DFT results

Calculations on the reaction cyclo[C(C(CH)(CH3))CHCHC(CH3)CHCH]* + O* → cyclo[C(C(C)(CH3))CHCHC(CH3)CHCH]* + OH* on Ru(0001) with harmonic transition-state theory on RPBE//rev-vdW-DF2 yield a log10 of the forward rate coefficient in s⁻¹ per surface site at 200 °C, for unit coverages of the reactants of -1.2, a log10 of the forward rate coefficient in s⁻¹ per surface site at 300 °C, for unit coverages of the reactants of 1.4, a log10 of the forward rate coefficient in s⁻¹ per surface site at 400 °C, for unit coverages of the reactants of 3.2 and a log10 kb (s⁻¹ per site, unit coverages) at 300 °C of 4.7.